The O recoil in hafnium dioxide (HfO<sub>2</sub>) (monoclinic baddeleyite, a < b < c, β = 99°, bonded to 4 Hf, 192-atom supercell at 0 K, recoil about 3° off a bond axis, pointing away from that neighbour, 43° from pointing at a bonded neighbour, 129° from the c axis, impact parameter 0.9 Å to the O atom 3.7 Å ahead, single trajectory at 35.7 eV recoil energy) was studied in r2SCAN molecular dynamics, where its E<sub>pot</sub>(t = 2.71 fs) − E<sub>pot</sub>(perfect crystal) equals 2.24 eV, its E<sub>pot</sub>(t = 3.81 fs) − E<sub>pot</sub>(perfect crystal) equals 4.21 eV, its E<sub>pot</sub>(t = 5.49 fs) − E<sub>pot</sub>(perfect crystal) equals 7.78 eV, its E<sub>pot</sub>(t = 8.5 fs) − E<sub>pot</sub>(perfect crystal) equals 11.22 eV, its E<sub>pot</sub>(t = 12.46 fs) − E<sub>pot</sub>(perfect crystal) equals 10.70 eV and its E<sub>pot</sub>(t = 18.64 fs) − E<sub>pot</sub>(perfect crystal) equals 12.88 eV.
Within r2SCAN+rVV10, a free-standing (100) slab of polar orthorhombic (Pca21) ZrO<sub>2</sub> with 6 cation layers (polar axis c, 1×2 cell, bare, 2 Al for Zr and 1 O vacancy per 51 Å² cell, dopants in the middle layers) (remark: not checked against measurements; includes the doped film's leaving its phase) is found to have a mean doping-induced bond-vector change in cation layer 1 from the surface, averaged over both faces of 0.31 Å, a mean doping-induced bond-vector change in cation layer 2 from the surface, averaged over both faces of 0.39 Å and a mean doping-induced bond-vector change in cation layer 3 from the surface, averaged over both faces of 0.66 Å.
The band of the symmetric C-H stretch of CH3 bonded to three Ru (one mode per cell) at the reacting site after the step OMe* → O* + CH3* (earlier: OMe is adsorbed alone) on clean (0001) surface of ruthenium (cell area 1.0 nm²) was studied in r2SCAN+rVV10 (remark: such values missed their lab check in r2SCAN+rVV10; the product may have lower forms), where its harm. freq. equals 2778 cm^-1, its Morse-corrected vibrational frequency equals 2633 cm^-1 and its harmonic band position after H → D exchange equals 1992 cm^-1.
gaseous Me2CO (name: acetone) was studied in G0W0@ωB97X-D3(BJ)//ωB97X-D3(BJ), where its ionization energy of occupied level 1, counted from the highest, degenerate levels grouped equals 10.0 eV, its ionization energy of occupied level 2, counted from the highest, degenerate levels grouped equals 12.9 eV, its ionization energy of occupied level 3, counted from the highest, degenerate levels grouped equals 13.8 eV, its ionization energy of occupied level 4, counted from the highest, degenerate levels grouped equals 14.3 eV, its ionization energy of occupied level 5, counted from the highest, degenerate levels grouped equals 14.5 eV and its ionization energy of occupied level 6, counted from the highest, degenerate levels grouped equals 15.9 eV.
Within HSE06, B<sub>C</sub>-Be<sub>Si</sub> in 4H-silicon carbide (4H polytype, charge -2, spin 1/2, on the hexagonal site of Si and the quasi-cubic site of C, about Cs symmetry, nucleus: B with 3 Si at 1.91 Å and 1 Be at 2.12 Å, part of the defect and with the most spin) (remark: in a test radical the isotropic part was over 25% off the all-electron value) is found to have an isotropic ¹¹B hyperfine coupling constant of 72.8 MHz and a ¹¹B anisotropic hyperfine constant b (A∥ = a + 2b) of 31.0 MHz.
Within rev-vdW-DF2//r2SCAN+rVV10, diamond(111), with one H on each top C atom, after adsorbing 4.6 H per nm² (0.88 nm² surface cell) (remark: a rebuilt layer, which a real surface needn't reach; r2SCAN+rVV10 missed its lab check on level shifts) is found to have a change in vacuum level on surface modification, aligned to the potential in the slab interior of 0.00 eV.
Within rev-vdW-DF2, solid Zr(C8H14NO2)2(NEt2)2 (C8H14NO2 has SMILES COCCN=C(C)C=C(C)[O-]) (molecular crystal, SG P21/c, 4 f.u./primitive cell) (remark: this method missed its lab check on differences between like compounds; this functional's sublimation energies depend on the pseudopotentials) is found to have an E<sub>sub</sub> (no ZPE or thermal corrections) of 158.6 kJ/mol, an enthalpy of sublimation at 298 K, estimated as the static sublimation energy minus 2RT of 153.7 kJ/mol, an E<sub>coh</sub> (relative to isolated molecules at the in-crystal geometry) of 169.0 kJ/mol and a molecular relaxation energy (gas-phase minimum minus isolated molecule at its crystal geometry) of -10.4 kJ/mol.
A surface O atom (bonded to H and 2 Ta, and to Zr of the adsorbate; donating an H bond to N; 1.7 Å below the adsorbate-free surface's top heavy atom) beside the adsorbed product of the step O-H* + Zr(NMe2)4 → O-Zr(NMe2)3* + HNMe2 on amorphous Ta2O5 with 4.7 OH per nm² (coverage 0.79 per nm²) was studied in r2SCAN ΔSCF on r2SCAN+rVV10 geometries (remark: its lab check passed, but had no case like this; one small patch, and a learned potential made the glass; the surface is metastable, as it has a lower form; the product may have lower forms), where its BE(O 1s) relative to E<sub>vac</sub> of the surface prior to adsorption (single-line experimental calibration) equals 536.66 eV, its O 1s binding energy shift relative to the substrate peak equals 1.43 eV, its initial-state contribution to the substrate-referenced oxygen 1s binding-energy shift equals 0.63 eV and its final-state (screening) contribution to the O 1s binding energy shift from the substrate line equals 0.80 eV.
Within r2SCAN, interstitial O near the interfaces of Hf<sub>0.5</sub>Zr<sub>0.5</sub>O<sub>2</sub> over SiO<sub>2</sub> on Si(001) (0.1 Å deep on the Si side of interface 4, lower Si(001)/SiO<sub>2</sub>, 2 Si bonds at q = 0, 2 Si bonds at q = -2) (remark: one site in one model; the defect moves or rebonds away from this site; not converged with the cell's size; its depth differs with its charge; the same calculation in HSE06 missed its lab check) is found to have a spacing of the (q/q−1) and (q+1/q) charge transition levels, U_eff = ε(q/q−1) − ε(q+1/q), at q = -1 of -0.16 eV.
Within LAK on r2SCAN geometries, an O atom (bonded to 1 Ga and 3 Zn; 3.76 Å from the defect) at interstitial H (charge +1; as a hydroxyl; nearest metals Ga at 2.3 Å, Zn at 2.4 Å, Zn at 2.5 Å, Zn at 2.5 Å and Ga at 2.9 Å) in low-density non-crystalline InGaZnO<sub>4</sub> (mass density 5.53 g/cm³) (remark: such values missed their lab check; a learned potential made the glass) is found to have a C_Q (e²qQ/h) of ¹⁷O of 2.33 MHz.
Within HSE06 ΔSCF on r2SCAN+rVV10 geometries, an N atom (bonded to 2 C and Hf, and to Al of the surface; one of 3 alike) of intact adsorbed Hf(NEtMe)4 on clean AlN(10-10) slab (adsorbate coverage of 0.59 per nm²) (remark: not checked against measurements; partly dissociated, with a bond stretched by over 18%; at best metastable, as a reacted form is lower) is found to have a N 1s binding energy shift vs. N bound to 2 C and Hf in gaseous TEMAH of 0.54 eV.
A surface O atom (bonded to H and Zr, and to Cl of the adsorbate; 0.9 Å above the adsorbate-free surface's top heavy atom) beside intact adsorbed Cl2 on hydroxylated m-ZrO<sub>2</sub>(-111) slab with 4.5 bridge-bonded OH per nm² of surface (adsorbate coverage of 0.75 per nm²) was studied in r2SCAN ΔSCF on r2SCAN+rVV10 geometries (remark: its lab check passed, but had no case like this; at best metastable, as a reacted form is lower; a bond of the surface opens; less sure, as electrons probably drifted into a level that the hole pulls down), where its BE(O 1s) relative to E<sub>vac</sub> of the surface prior to adsorption (single-line experimental calibration) equals 536.58 eV, its O 1s binding energy shift relative to the substrate peak equals 1.92 eV and its final-state (screening) contribution to the O 1s binding energy shift from the substrate line equals 0.26 eV.